Simulation summary

Q: What does ωB97M-V/SMD//B3LYP-D4 with no outer waters give for [In(C<sub>6</sub>H<sub>8</sub>N<sub>3</sub>O<sub>2</sub>)(H<sub>2</sub>O)<sub>3</sub>]²⁺ in aqueous solution (octahedral, singlet, ligand bound by 1 amine N, 1 carboxyl O and 1 ring N, protonated at ring N; ligand, in any protonation state: L-histidinate)?
A: The Wiberg bond order from In to the ligand's carboxyl O is 0.36, the Wiberg bond order from In to the ligand's ring N is 0.41, the Wiberg bond order from In to the ligand's amine N is 0.36, the lowest Wiberg bond order from In to water is 0.30 and the highest Wiberg bond order from In to water is 0.31.

Task: estimate the ωB97M-V/SMD//B3LYP-D4 with no outer waters result for [In(C<sub>3</sub>H<sub>3</sub>O<sub>4</sub>)(H<sub>2</sub>O)<sub>5</sub>]²⁺ in aqueous solution (octahedral, singlet, ligand bound by 1 carboxyl O, protonated at carboxyl O; ligand, in any protonation state: malonate).
Answer: Wiberg bond order from In to the ligand's carboxyl O 0.41, lowest Wiberg bond order from In to water 0.31 and highest Wiberg bond order from In to water 0.33